Calculations on an In atom (bonded to 5 O; 3.85 Å from the defect) at an O vacancy holding one H (charge -1; as H on metal; the missing O was bonded to 4 In; nearest metals In at 2.0 Å, In at 2.5 Å, In at 2.5 Å, Ga at 2.7 Å and In at 3.2 Å) in amorphous indium gallium zinc oxide with an atomic ratio of In:Ga:Zn = 10:1:1 with r2SCAN (remark: not checked against measurements; a learned potential made the glass; it may ionize in a larger cell; metals trap two of the electrons, and in HSE06 such forms are almost never as stable as charge +1; includes a lasting rearrangement of the glass; without the cell's charged background, about 0.2 eV higher per unit of positive charge; with the core hole its sign may differ) yield an initial-state In 1s core-level binding energy shift relative to the In average in the defect-free film of 0.05 eV and an initial-state indium 1s core-electron binding energy minus that of the same atom without the defect of -0.16 eV. With r2SCAN, we obtain for an In atom (bonded to 5 O; 3.72 Å from the defect) at an O vacancy with one H 3.3 Å away (charge -1; as H on metal; the missing O was bonded to 1 In and 2 Ga; the metals nearest to the vacant site are In at 1.5 Å, Ga at 1.7 Å, Ga at 2.7 Å, Ga at 3.5 Å and In at 3.7 Å) in amorphous ternary oxide containing indium and gallium in a mole ratio of 1 to 1 (remark: not checked against measurements; a learned potential made the glass; metals trap two of the electrons, and in HSE06 such forms are almost never as stable as charge +1; without the cell's charged background, about 0.2 eV higher per unit of positive charge; with the core hole its sign may differ) an initial-state In 1s core-level binding energy shift relative to the In average in the defect-free film of -0.43 eV and an initial-state indium 1s core-electron binding energy minus that of the same atom without the defect of -0.48 eV. Calculations on an In atom (bonded to 5 O; 2.51 Å from the defect) at interstitial H (charge +1; as a hydroxyl; nearest metals Zn at 2.3 Å, Zn at 2.4 Å, In at 2.5 Å, In at 2.7 Å and Zn at 2.9 Å) in amorphous ternary oxide containing indium and zinc in a mole ratio of 1 to 5 with r2SCAN (remark: not checked against measurements; a learned potential made the glass; without the cell's charged background, about 0.2 eV higher per unit of positive charge; with the core hole its sign may differ) yield an initial-state In 1s core-level binding energy shift relative to the In average in the defect-free film of 0.26 eV and an initial-state indium 1s core-electron binding energy minus that of the same atom without the defect of 0.05 eV. With r2SCAN, we obtain for an In atom (bonded to 5 O; to 6 O without the defect; 2.66 Å from the defect) at an O vacancy (charge +2; the missing O was bonded to 3 In and 1 Zn; nearest metals Zn at 1.8 Å, In at 2.5 Å, In at 2.7 Å, In at 2.7 Å and Zn at 3.0 Å) in amorphous ternary oxide containing indium and zinc in a mole ratio of 1 to 1 (remark: not checked against measurements; a learned potential made the glass; includes a lasting rearrangement of the glass; without the cell's charged background, about 0.2 eV higher per unit of positive charge; with the core hole its sign may differ) an initial-state In 1s core-level binding energy shift relative to the In average in the defect-free film of -0.32 eV and an initial-state indium 1s core-electron binding energy minus that of the same atom without the defect of -0.30 eV. Calculations on an In atom (bonded to 6 O; 3.53 Å from the defect) at an O vacancy (charge +2; the missing O was bonded to 2 In and 1 Ga; nearest metals In at 2.0 Å, Ga at 2.1 Å, Ga at 2.5 Å, In at 2.7 Å and Ga at 3.3 Å) in amorphous phase of InGaZnO$_4$ (3 K/ps quench) with r2SCAN (remark: not checked against measurements; a learned potential made the glass; without the cell's charged background, about 0.2 eV higher per unit of positive charge; with the core hole its sign may differ) yield an initial-state In 1s core-level binding energy shift relative to the In average in the defect-free film of -0.51 eV and an initial-state indium 1s core-electron binding energy minus that of the same atom without the defect of -0.07 eV. Calculations on an In atom (bonded to 6 O; 3.70 Å from the defect) at interstitial H (charge +1; as a hydroxyl; nearest metals In at 2.4 Å, In at 2.6 Å, In at 2.7 Å, Ga at 2.8 Å and Ga at 2.8 Å) in amorphous indium gallium zinc oxide with an atomic ratio of In:Ga:Zn = 4:1:1 with r2SCAN (remark: not checked against measurements; a learned potential made the glass; includes a lasting rearrangement of the glass; without the cell's charged background, about 0.2 eV higher per unit of positive charge; with the core hole its sign may differ) yield an initial-state In 1s core-level binding energy shift relative to the In average in the defect-free film of -0.03 eV and an initial-state indium 1s core-electron binding energy minus that of the same atom without the defect of 0.07 eV. With r2SCAN, we obtain for an In atom (bonded to 6 O; 2.48 Å from the defect) at interstitial H (charge -1; as a hydroxyl; nearest metals In at 2.5 Å, Zn at 2.5 Å, In at 2.6 Å, In at 2.7 Å and In at 3.0 Å) in amorphous ternary oxide containing indium and zinc in a mole ratio of 2 to 1 (remark: not checked against measurements; a learned potential made the glass; it may ionize in a larger cell; metals trap two of the electrons, and in HSE06 such forms are almost never as stable as charge +1; without the cell's charged background, about 0.2 eV higher per unit of positive charge; with the core hole its sign may differ) an initial-state In 1s core-level binding energy shift relative to the In average in the defect-free film of -0.03 eV and an initial-state indium 1s core-electron binding energy minus that of the same atom without the defect of -0.20 eV. Calculations on an In atom (bonded to 5 O; 2.75 Å from the defect) at interstitial H (charge +1; as a hydroxyl; nearest metals Zn at 2.3 Å, Zn at 2.4 Å, Zn at 2.6 Å, In at 2.8 Å and Zn at 3.0 Å) in amorphous indium gallium zinc oxide with an atomic ratio of In:Ga:Zn = 5:1:3 with r2SCAN (remark: not checked against measurements; a learned potential made the glass; without the cell's charged background, about 0.2 eV higher per unit of positive charge; with the core hole its sign may differ) yield an initial-state In 1s core-level binding energy shift relative to the In average in the defect-free film of 0.27 eV and an initial-state indium 1s core-electron binding energy minus that of the same atom without the defect of 0.20 eV. With r2SCAN, we obtain for an In atom (neighbours O at 1.99, 2.06, 2.09, 2.22 and 2.52 Å; nearest metal Ga at 2.99 Å; 2.46 Å from the defect) at an O vacancy (charge +2; the missing O was bonded to 4 In; nearest metals In at 2.3 Å, In at 2.4 Å, In at 2.5 Å, In at 2.8 Å and In at 3.0 Å) in amorphous ternary oxide containing indium and gallium in a mole ratio of 2 to 1 (remark: not checked against measurements; a learned potential made the glass; without the cell's charged background, about 0.2 eV higher per unit of positive charge; with the core hole its sign may differ) an initial-state In 1s core-level binding energy shift relative to the In average in the defect-free film of 0.63 eV and an initial-state indium 1s core-electron binding energy minus that of the same atom without the defect of 0.52 eV. Calculations on an In atom (bonded to 5 O; 3.98 Å from the defect) at an O vacancy with one H 2.8 Å away (charge -1; as H on metal; the missing O was bonded to 4 In; the metals nearest to the vacant site are In at 1.8 Å, In at 2.1 Å, In at 2.1 Å, In at 2.6 Å and In at 3.7 Å) in amorphous In2O3 with r2SCAN (remark: not checked against measurements; a learned potential made the glass; it may ionize in a larger cell; metals trap two of the electrons, and in HSE06 such forms are almost never as stable as charge +1; without the cell's charged background, about 0.2 eV higher per unit of positive charge; with the core hole its sign may differ) yield an initial-state In 1s core-level binding energy shift relative to the In average in the defect-free film of 0.00 eV and an initial-state indium 1s core-electron binding energy minus that of the same atom without the defect of 0.09 eV. With r2SCAN, we obtain for an In atom (bonded to 6 O and 1 H; to 6 O without the defect; 2.11 Å from the defect) at an O vacancy with one H 2.8 Å away (charge -1; as H on metal; the missing O was bonded to 3 In; the metals nearest to the vacant site are In at 1.6 Å, In at 1.8 Å, In at 2.3 Å, In at 3.2 Å and Ga at 3.6 Å) in amorphous indium gallium zinc oxide with an atomic ratio of In:Ga:Zn = 3:1:1 (remark: not checked against measurements; a learned potential made the glass; it may ionize in a larger cell; metals trap two of the electrons, and in HSE06 such forms are almost never as stable as charge +1; without the cell's charged background, about 0.2 eV higher per unit of positive charge; with the core hole its sign may differ) an initial-state In 1s core-level binding energy shift relative to the In average in the defect-free film of -0.22 eV and an initial-state indium 1s core-electron binding energy minus that of the same atom without the defect of -0.01 eV. Calculations on an In atom (bonded to 6 O; 3.85 Å from the defect) at interstitial H (charge +1; as a hydroxyl; nearest metals Zn at 2.5 Å, In at 2.6 Å, In at 2.7 Å, Zn at 2.9 Å and In at 3.1 Å) in amorphous In-Ga-Zn oxide (In:Ga:Zn = 2:1:2) with r2SCAN (remark: not checked against measurements; a learned potential made the glass; without the cell's charged background, about 0.2 eV higher per unit of positive charge; with the core hole its sign may differ) yield an initial-state In 1s core-level binding energy shift relative to the In average in the defect-free film of 0.06 eV and an initial-state indium 1s core-electron binding energy minus that of the same atom without the defect of -0.06 eV.